Calculated properties

At the r2SCAN+rVV10 level, a free-standing (110) film of 6 cation layers cut from tetragonal (P42/nmc) ZrO2 (indexed on a 3.6 × 3.6 × 5.2 Å cell, with 2 HCl taken up on each face per 26 Å² cell) (remark: not checked against measurements; the bare film is only metastable; it may have no barrier to the lower form; only metastable) shows an average adsorption energy E_ads per HCl molecule, referenced to the clean slab (negative if favourable) of -1.774 eV.

According to one-shot HSE06 on r2SCAN+rVV10 orbitals and geometries, a free-standing (001) slab of polar orthorhombic (Pca21) Hf0.5Zr0.5O2 with 6 cation layers (polar axis c, Hf and Zr in alternate planes, with 1 NH3 taken up on each face per 26 Å² cell, faces named by its polarization as cut) (remark: not checked against measurements; the film left that phase as it relaxed, and what it became depends on the search; rough, as the bare film leaves this phase) has an average adsorption energy E_ads per NH3 molecule, referenced to the clean slab (negative if favourable) of -0.809 eV.

At the LDA on r2SCAN+rVV10 geometries level, a T-phase (P42/nmc) HfO2 (110) film with 6 layers of metal ions and vacuum on both sides (indexed on a 3.6 × 3.6 × 5.2 Å cell, with 2 NH3 taken up on each face per 26 Å² cell) (remark: not checked against measurements; it may have no barrier to the lower form; the bare film was held to its symmetry; only metastable) shows an average adsorption energy E_ads per NH3 molecule, referenced to the clean slab (negative if favourable) of -1.421 eV.